Simulation summary

Al4P3As (space group Cm) | DFT (r2SCAN) | a 12.95 Å | b-axis length 3.905 Å | unit cell dimension c 6.763 Å
GeSiTi (space group #43), Zn(Si), 1 of 12 replaced | DFT (PBEsol) | a 4.880 Å | b-axis length 8.649 Å | unit cell dimension c 8.365 Å | average of the 10 shortest interatomic distances from the doping site 2.722 Å | change in cell volume per atom 0.592 %